monoclinic HfO2 (space group P21/c), N on O's site next to Ta on Hf's site, charge -1, spin 1/2, on the O site with 4 Hf at a mean 2.20 Å, about C1 symmetry, nucleus: Hf with 7 O at 2.05 to 2.24 Å, 3.44 Å from the atom with the most spin; DD-PBE0 on HSE06 geometries; local spin population from Voronoi analysis: 0.009 electrons
hafnium silicate (space group #141), B-for-Si substitution adjacent to antisite Si on the Hf sublattice, charge 0, spin 1/2, about C1 symmetry, nucleus: Si with 5 O at 1.68 to 1.86 Å, part of the defect, 1.68 Å from the atom with the most spin; HSE (remark: a lower, rearranged state exists); local spin population from Voronoi analysis: -0.006 electrons; spin-up minus spin-down s occupation in the atom's PAW sphere: -0.004 electrons; atomic p spin population ρ_p (PAW sphere): -0.006 electrons; integrated d spin density inside the atomic PAW sphere: 0.002 electrons
quartz (silica) (space group #154), S-for-O substitution adjacent to an O self-interstitial, charge +1, spin 1/2, about C1 symmetry, nucleus: Si with 4 O at 1.58 to 1.69 Å, 2.82 Å from the atom with the most spin; DD-PBE0 on HSE06 geometries; local spin population from Voronoi analysis: 0.001 electrons
4H-silicon carbide (space group #186), Al-for-Si substitution adjacent to a B-for-C substitution, 4H polytype, charge -1, spin 1/2, on the hexagonal site of Si and the quasi-cubic site of C, about Cs symmetry, nucleus: Si with 3 C at 1.89 to 1.91 Å and 1 B at 1.91 Å, 1.91 Å from the atom with the most spin, mean of 2 alike; r²SCAN on HSE06 geometries; local spin population from Voronoi analysis: 0.015 electrons
tetragonal STO (space group #140), Mo-for-Ti substitution, charge +1, spin 1/2, about C1 symmetry, nucleus: Mo with 6 O at 1.86 to 2.02 Å, part of the defect and with the most spin; r²SCAN on HSE06 geometries (remark: some of the distortion may be the host's own); local spin population from Voronoi analysis: 0.613 electrons
wurtzite aluminum nitride, Ge-for-Al substitution adjacent to an O-for-N substitution, charge +1, spin 1/2, about Cs symmetry, nucleus: Al with 4 N at 1.87 to 1.90 Å, 3.09 Å from the atom with the most spin, mean of 2 alike; DD-PBE0 on HSE06 geometries (remark: this charge is never the stable one); local spin population from Voronoi analysis: 0.012 electrons
monoclinic zirconium dioxide, Tc-for-Zr substitution, charge +2, spin 1/2, about C1 symmetry, nucleus: Zr with 7 O at 2.04 to 2.27 Å, 3.44 Å from the atom with the most spin; PBEsol on HSE06 geometries; local spin population from Voronoi analysis: 0.007 electrons
diamond-cubic Ge (space group Fd-3m), Co on Ge's site, at the measured lattice, charge -2, spin 3/2, about Td symmetry, nucleus: Ge with 1 Co at 2.35 Å and 3 Ge at 2.45 Å, 2.35 Å from the atom with the most spin, mean of 4 alike; DD-PBE0 on HSE06 geometries; local spin population from Voronoi analysis: 0.054 electrons
diamond cubic silicon (space group #227), substitutional Au atom adjacent to a substitutional In atom, charge -1, spin 1/2, about Cs symmetry, nucleus: Si with 3 Si at 2.32 to 2.36 Å and 1 Au at 2.38 Å, with the most spin, mean of 2 alike; PBEsol on HSE06 geometries; local spin population from Voronoi analysis: 0.138 electrons
rutile tin dioxide, Mn-for-Sn substitution, charge 0, spin 3/2, about D2h symmetry, nucleus: Sn with 6 O at 2.05 to 2.08 Å, 3.15 Å from the atom with the most spin, mean of 2 alike; HSE; local spin population from Voronoi analysis: 0.006 electrons; spin-up minus spin-down s occupation in the atom's PAW sphere: 0.006 electrons; atomic p spin population ρ_p (PAW sphere): 0.004 electrons
hexagonal lanthana (space group #164), Mn-for-La substitution, charge +1, spin 3/2, about Cs symmetry, nucleus: La with 7 O at 2.35 to 2.71 Å, 4.02 Å from the atom with the most spin, mean of 2 alike; HSE (remark: this charge is never the stable one); local spin population from Voronoi analysis: 0.005 electrons; atomic p spin population ρ_p (PAW sphere): 0.001 electrons; integrated d spin density inside the atomic PAW sphere: 0.003 electrons; atomic f spin population ρ_f (PAW sphere): 0.001 electrons
cubic gallium phosphide, Zn-for-Ga substitution adjacent to a vacancy on the P sublattice, charge +1, spin 1/2, about C3v symmetry, nucleus: P with 4 Ga at 2.36 Å, 5.8 Å from the atom with the most spin, mean of 3 alike; HSE (remark: this charge is never the stable one); local spin population from Voronoi analysis: 0.008 electrons; spin-up minus spin-down s occupation in the atom's PAW sphere: 0.001 electrons; atomic p spin population ρ_p (PAW sphere): 0.004 electrons
wurtzite gallium nitride, Mn-for-Ga substitution adjacent to interstitial F, charge +1, spin 1, about Cs symmetry, nucleus: Mn with 1 F at 1.85 Å and 4 N at 1.87 to 1.91 Å, part of the defect and with the most spin; HSE (remark: may be spin-contaminated); local spin population from Voronoi analysis: 2.758 electrons; spin-up minus spin-down s occupation in the atom's PAW sphere: 0.024 electrons; atomic p spin population ρ_p (PAW sphere): -0.008 electrons; integrated d spin density inside the atomic PAW sphere: 2.714 electrons
C (space group Fd-3m), Os on C's site, charge +1, spin 1/2, about D2d symmetry, nucleus: C with 4 C at 1.54 to 1.56 Å, 2.97 Å from the atom with the most spin, mean of 4 alike; r²SCAN on HSE06 geometries (remark: another electronic state than HSE06's); local spin population from Voronoi analysis: -0.002 electrons
zinc-blende SiGe, Au-for-Si substitution, an ordered alloy, charge 0, spin 1/2, about Cs symmetry, nucleus: Si with 4 Ge at 2.35 to 2.40 Å, 4.78 Å from the atom with the most spin; HSE (remark: not the lowest state that a search found; the ground state is unsure; sensitive to the k-mesh); local spin population from Voronoi analysis: -0.011 electrons; spin-up minus spin-down s occupation in the atom's PAW sphere: -0.001 electrons; atomic p spin population ρ_p (PAW sphere): -0.005 electrons
zinc-blende InP (space group F-43m), C on P's site next to a vacancy of P, charge +1, spin 1/2, about Cs symmetry, nucleus: In with 3 P at 2.53 to 2.54 Å, with the most spin; HSE (remark: this charge is never the stable one); local spin population from Voronoi analysis: 0.287 electrons; spin-up minus spin-down s occupation in the atom's PAW sphere: 0.028 electrons; atomic p spin population ρ_p (PAW sphere): 0.129 electrons; integrated d spin density inside the atomic PAW sphere: 0.004 electrons
sinoite (disilicon dinitride oxide), Mn-for-Si substitution, charge -1, spin 2, about C1 symmetry, nucleus: Si with 1 O at 1.64 Å and 3 N at 1.68 to 1.74 Å, 3.0 Å from the atom with the most spin; HSE; local spin population from Voronoi analysis: 0.009 electrons; spin-up minus spin-down s occupation in the atom's PAW sphere: 0.002 electrons; atomic p spin population ρ_p (PAW sphere): 0.003 electrons; integrated d spin density inside the atomic PAW sphere: 0.002 electrons
zinc-blende gallium arsenide, Pt-for-Ga substitution, charge 0, spin 3/2, about Td symmetry, nucleus: Ga with 4 As at 2.45 to 2.46 Å, 6.92 Å from the atom with the most spin, mean of 12 alike; PBEsol on HSE06 geometries (remark: the ground state is unsure); local spin population from Voronoi analysis: 0.002 electrons
zircon (ZrSiO₄), vacancy on the Zr sublattice, charge -1, spin 1/2, about C1 symmetry, nucleus: Si with 4 O at 1.58 to 1.66 Å, 3.25 Å from the atom with the most spin; r²SCAN on HSE06 geometries (remark: this charge is never the stable one; the state is in doubt); local spin population from Voronoi analysis: -0.001 electrons
cubic indium(III) oxide, Ir-for-In substitution, charge +2, spin 1, on the In site with 6 O at a mean 2.18 Å, about Ci symmetry, nucleus: Ir with 6 O at 1.90 to 2.02 Å, part of the defect and with the most spin; r²SCAN on HSE06 geometries; local spin population from Voronoi analysis: 1.152 electrons
cubic Y2O3 (space group Ia-3), Sc on Y's site, charge +1, spin 1/2, on the Y site with 6 O at a mean 2.28 Å, about C1 symmetry, nucleus: Sc with 6 O at 2.07 to 2.29 Å, part of the defect, 2.29 Å from the atom with the most spin; PBEsol on HSE06 geometries; local spin population from Voronoi analysis: -0.008 electrons
rutile germania (space group #136), Fe-for-Ge substitution, charge 0, spin 1, about D2h symmetry, nucleus: Fe with 6 O at 1.87 to 1.88 Å, part of the defect and with the most spin; r²SCAN on HSE06 geometries; local spin population from Voronoi analysis: 1.756 electrons
HZO (space group #7), Ta-for-Hf substitution adjacent to a vacancy on the O sublattice, polar orthorhombic phase, Hf and Zr in alternate (001) planes, charge -2, spin 1/2, on the O site with 1 Hf and 2 Zr at a mean 2.11 Å, about C1 symmetry, nucleus: Zr with 6 O at 2.03 to 2.31 Å, 3.06 Å from the atom with the most spin; r²SCAN on HSE06 geometries; local spin population from Voronoi analysis: 0.078 electrons